Simulation summary

PbHg$_3$Se$_2$Te$_2$ (Cm) / PBEsol / first-shell ⟨d⟩ at the Hg site: 3.059 angstrom
Hg$_2$OS (Cm) / r2SCAN / first-shell ⟨d⟩ at the Hg site: 2.321 angstrom
HgCd$_2$STe$_2$ (Cm) / r2SCAN / first-shell ⟨d⟩ at the Hg site: 2.592 angstrom